{"formula": "AuPdSn2", "sg": "P-3m1, No. 164", "xc": "PET-MAD-S 1.6 (machine-learned potential)", "formation energy [eV per atom]": -0.31}
{"formula": "ordered Cd0.25Zn0.75Te", "sg": "Amm2, No. 38", "xc": "PBEsol", "formation energy [eV per atom]": -0.38}
{"formula": "Zn2Si2S3Te3", "sg": "C2/m, No. 12", "xc": "LDA", "formation energy [eV per atom]": -0.30}
{"formula": "K2O6BrCl", "sg": "Cm", "xc": "PBEsol", "formation energy [eV per atom]": -0.80}
{"formula": "Al3AsSb2", "sg": "Imm2, No. 44", "xc": "PBE+D3(BJ)", "formation energy [eV per atom]": -0.18}
{"formula": "GePbCSn", "sg": "Pmm2", "xc": "LDA", "remark": "doubtful: it includes the strain energy of another functional's geometry", "formation energy [eV per atom]": 0.86}
{"formula": "K2Na2PBr", "sg": "P4mm, No. 99", "xc": "PBEsol", "remark": "doubtful: it includes the strain energy of another functional's geometry", "formation energy [eV per atom]": -0.76}
{"formula": "Pb2SnTiO6", "sg": "Imm2, No. 44", "xc": "PBE", "formation energy [eV per atom]": -1.82}
{"formula": "AgBiO2", "sg": "P4mm, No. 99", "xc": "r2SCAN", "remark": "doubtful: it includes the strain energy of another functional's geometry", "formation energy [eV per atom]": -0.67}
{"formula": "Nb4CN3", "sg": "Pm-3m, No. 221", "xc": "PBEsol", "formation energy [eV per atom]": -1.06}
{"formula": "KBiF4", "sg": "R-3m", "xc": "PBEsol", "formation energy [eV per atom]": -2.57}
{"formula": "Nb3AsP2", "sg": "Cm, No. 8", "case": "ordered Cm structure with 50% unlike-atom pairs", "xc": "PBEsol", "formation energy [eV per atom]": -0.99}